DFT results

According to PET-OMat-S (machine-learned potential), hcp Co [P63/mmc] (+0.8% biaxial strain in the (0001) plane) has a strain energy Es of 1.540 meV atom⁻¹ and a mean in-plane stress σ∥ (positive = tensile) of 2.834 GPa.